Calculated properties

AgZr7O16 (P1, no. 1) by DFT-r2SCAN => ΔEf -3.19 eV per atom
anti-bixbyite Mg3P2, nonmagnetic calculation by DFT-r2SCAN => ΔEf -0.82 eV per atom; vs experimental value: Mg3P2 (Ia-3): formation enthalpy -464.6 kJ/mol (298 K, relative to white phosphorus)
YPd6Ga4 (P-6m2), (30-31) surface by DFT-r2SCAN => surface energy per unit area 1.40 J/m^2
Na2SnO2 (P-1, no. 2) by r²SCAN+rVV10 => minimum site-exchange energy of two unlike atoms 1.14 eV
La3Ir2 (R-3, no. 148) by DFT-r2SCAN => volume 26.7 Å3/atom
CdGaSbTe (Pmn2_1, no. 31) by a fit to the RPA's screening (on r²SCAN's bands) => inverse range of the dielectric screening 1.13 Å⁻¹
palladseite (Pd17Se15), (1 0 0) facet by DFT-r2SCAN => non-dissociative H2O adsorption energy with the r2SCAN functional -0.85 eV
Ti3GaC2 MAX phase, (10-11) facet by DFT-r2SCAN => surface energy per unit area 2.30 J/m^2